Formula  Symmetry  Theory  Unit-cell parameter a [angstrom]  Lattice parameter b [angstrom]  c-axis lattice parameter [angstrom]
MnCuNaSe2  Cm  GGA-PBEsol  6.935  4.015  7.127